LiTl (space group Fd-3m) | LDA | density of states N(E) averaged over approximately EF ± 0.2 eV 0.307 states/eV per atom | ⟨vF⟩ 6.284 10⁵ m/s
MnCoNi₂ (space group Pmmm), uniaxially strained by +1% along [001] | MEAM (force field) | V/N 11 Å^3/atom